With B3LYP+SOC, we obtain for HgMg3Se3Te (P3m1) a theoretical minimum direct band gap of 1.196 eV.
With HSE06, we obtain for L12 yttrium trialuminide an electronic density of states near the Fermi level (within about 0.2 eV) of 0.246 states/eV per atom and a Fermi-surface average of vF of 9.866 10⁵ m/s.
Calculations on V3Zn6Al2Ga intermetallic (C2/m) ((001)-plane biaxial strain: -0.75%) with r2SCAN (remark: without LO-TO splitting) yield a highest-frequency Γ mode without LO–TO splitting of 367 1/cm.
Calculations on the tantalum hafnium indium carbide TaHfInC (P-6m2) with r2SCAN yield a phonon-limited basal-plane resistivity at 300 K of 24.51 μΩ·cm, a phonon-limited resistivity along the c axis at 300 K of 42.78 μΩ·cm, an EPC constant λ of 0.299 and a mean free path of electrons at 300 K of 8.493 nm.
With r2SCAN, we obtain for Rb3Al2GaBi3H3 (R3) (ε_[1-100] = +3%, uniaxial) a mean atomic volume of 28 Å3/atom.
Calculations on CuGaC4PN3 (R3m) with r2SCAN yield an ε(0) of 3.
Calculations on HfSe (I41md) with PBEsol yield a mean atomic volume of 19 Å3/atom.
Calculations on Ti3SeS5 (R3) with rVV10 yield an electronic density of states near the Fermi level (within about 0.2 eV) of 0.171 states/eV per atom.